Simulation summary

r2SCAN+rVV10 run on bare InP (110) surface, reaction Zn(C2H5)2(g) → ZnC2H5* + C2H5* (dissociative adsorption; ZnC2H5 goes to the P atom and C2H5 to the In atom) at two top atoms that face each other across a trough (bare In and bare P), slab area 1.47 nm² per cell (remark: charges from the smooth valence density) finished: Bader charge of the reacting In atom at the transition state = 0.95 e, Bader charge of the reacting P atom at the transition state = -0.91 e, Bader charge of the reacting Zn atom at the transition state = 0.76 e, Bader charge of the reacting C atom at the transition state = -0.46 e